- PtPdCaGe$_2$ (No. 67), Si dopant on a Ge site (5-fold site), 1 in 12: MACE-MPA-0 (machine-learned potential) substitution energy -0.33 eV
- D024 Pt$_3$Ti, Bi dopant on a Pt site (site 1 of 2), 1 in 24: hybrid DFT (HSE06) substitution energy 3.23 eV
- ordered InP$_{0.75}$Sb$_{0.25}$ (No. 1), Al dopant on an In site (site 1 of 8), 1 in 16: DFT (r2SCAN) substitution energy -0.37 eV
- GaRbBr$_6$ (No. 1), S dopant on a Br site (site 3 of 6), 1 in 18: hybrid DFT (HSE06) (remark: doubtful: it includes the strain energy of another functional's geometry) substitution energy 2.33 eV